{"compound": "Ni3Ag2Al intermetallic", "space_group": "C2/m", "method": "EAM (force field)", "remark": "without LO-TO splitting", "highest optical phonon frequency at Γ [cm⁻¹]": 263}
{"compound": "PbZnSeTe", "space_group": "Cc", "method": "r2SCAN", "remark": "doubtful: this method may have relaxed the cell to another structure than the given one", "average electron effective mass [m_e]": 0.31}